Calculated properties

Crystal	Symmetry	Case	expt.	Functional	Remark	Result
monoclinic SnGeS₂Se₂	Pm	-	-	DFT-LDA	-	mean atomic volume 21.5 A^3/atom
orthorhombic Sc₂InN₃	Immm	-	-	PET-OMat-S (machine-learned potential)	-	mean atomic volume 12.0 A^3/atom
spinel MnNi₂O₄	-	-	-	DFT (PBEsol)	not the ground state	calculated band gap 0.00 eV
alpha-Si₃N₄	-	-	formation enthalpy -828.9 kJ/mol, or -1.227 eV/atom (α)	DFT-LDA	doubtful: it includes the strain energy of another functional's geometry	E_form -1.48 eV atom⁻¹
rhombohedral CoNiSi₄	R3̄m	-	-	DFT (PBEsol)	-	E_form -0.56 eV atom⁻¹
WS₂	-	2D slab, biaxially strained in plane by +0.5%	-	DFT (PBE)	-	energy relative to the unstrained structure 0.727 meV/atom; mean in-plane 2D stress (positive = tensile) 0.876 N/m
orthorhombic Ta₂O₅	Pmmn	fixed V₂O₅ cell	Ta2O5 (phase not stated): band gap 4.0 eV (n-type)	PBE0	-	calculated band gap 5.01 eV
trigonal GeBi₃InTe₇	P3m1	-	-	HSE06@PBE	-	calculated band gap 0.47 eV
rhombohedral Cd₅STe₄	R3m	-	-	DFT (PBEsol)	doubtful: the gap is so narrow that the bands may be inverted	hole conductivity effective mass (directional harmonic mean) 0.117 m0
tetragonal MoCoNiSi₆	I4mm	biaxially strained by -1.5% in the (001) plane	-	DFT (PBE)	-	strain component in the direction normal to (001) 1.825 %
SrBaNb2O6	Fm-3m	-	-	MACE-MPA-0 (machine-learned potential)	-	aggregate compressional wave velocity VP 6.554 km s⁻¹; vt (polycrystal) 3.468 km s⁻¹; Debye temperature from elastic wave velocities 479.6 K
tetragonal Ag₂Sb	P4/nmm	-	-	DFT (PBEsol)	-	crystal density 9.244 g/cm³; mean nearest-neighbour distance 2.806 Å; lattice constant a 4.247 Å; lattice parameter c 6.722 Å; average distance from the Ag site to its first coordination shell 2.928 Å
ScFeGa	Amm2	-	-	DFT (PBE)	-	E_form -0.43 eV atom⁻¹
monoclinic BiSb₃Se₆	Cm	-	-	PBE+D3(BJ)	-	average distance from the Se site to its first coordination shell 2.909 Å
monoclinic BiSbSe₃	Cm	-	-	PBE+D3(BJ)	-	E_form -0.29 eV atom⁻¹
B1 ZrN	-	uniaxial strain ∥ [001]: +2.25%	unstrained ZrN (cubic, Fm-3m): density 7.09 g/cm³ (298 K)	DFT (PBEsol)	-	crystal density 7.287 g/cm³; mean nearest-neighbour distance 2.269 Å; minimum first-shell distance around N 2.269 Å; largest N–ligand distance in the first coordination shell 2.328 Å; average lateral strain -0.348 %